DFT results

compound, space group, case, theory, remark, substitution energy [eV]
In3GaSe3S, P3m1, "Hg substituting for Ga, 1 in 4", LDA, doubtful: it includes the strain energy of another functional's geometry, 1.06
Al2PAs, R3m, "In substituting for Al (next to 1 As and 3 P), 1 in 14", PW91, doubtful: it includes the strain energy of another functional's geometry, 0.71
PdTeSe, P3m1, "P substituting for Se, 1 in 9", LDA, -, 0.47
ordered Sn0.375Ge0.625, "P3m1, no. 156", "tin-site indium (site 1 of 3), 1 in 12", r2SCAN, doubtful: it includes the strain energy of another functional's geometry, 0.19
ordered In0.5Ga0.5Se0.75Te0.25, "P1, no. 1", "selenium-site bromine (site 1 of 3), under +1% of biaxial strain in the (100) plane (on the ordered crystal's own axes), 1 in 12", PBE+D3(BJ), -, 0.57
ordered Hf0.5Ti0.5Si, "P2_1/m, no. 11", "hafnium-site niobium, 1 in 8", revPBE, doubtful: it includes the strain energy of another functional's geometry, 0.36
ordered Mg0.5Zn0.5Se, "P3m1, no. 156", "selenium-site phosphorus (next to 1 Mg and 3 Zn), under -0.8% of biaxial strain in the (0001) plane, 1 in 18", RPBE, doubtful: it includes the strain energy of another functional's geometry, 2.11
ThRu2, I41/amd, "Pt substituting for Ru, under +1% of biaxial strain in the (001) plane, 1 in 16", MACE-MPA-0 (machine-learned potential), -, -1.34
BaAlSi, P-6m2, "Ca substituting for Ba, 1 in 8", r2SCAN, -, 0.34
Sc2InGa3N6, "Pm, no. 6", "gallium-site aluminum (site 3 of 3), 1 in 6", PET-MAD-S 1.6+D3(BJ) (machine-learned potential), -, -2.22
Sc2CdS4, "I4_1/amd, no. 141", "cadmium-site zinc, 1 in 4", MACE-MPA-0 (machine-learned potential), -, -0.18
TiSSe, P-6m2, "Br substituting for Se, 1 in 8", LDA, doubtful: it includes the strain energy of another functional's geometry, -1.07